Simulation summary

At the r2SCAN on HSE06 geometries level, a vacancy on the gallium sublattice adjacent to a tin-for-gallium substitution in zinc-blende gallium arsenide (charge -1, spin 1/2, about C1 symmetry, nucleus: As with 4 Ga at 2.45 to 2.48 Å, 4.07 Å from the atom with the most spin, the higher in isotropic coupling's size of 2 such) (remark: probably depends on the cell's size; sensitive to the k-mesh; the isotropic part lacks core polarization; in a test radical the isotropic part was over 25% off the all-electron value) shows a ⁷⁵As isotropic hfcc of 25.6 MHz and a ⁷⁵As anisotropic hyperfine constant b (A∥ = a + 2b) of 18.9 MHz.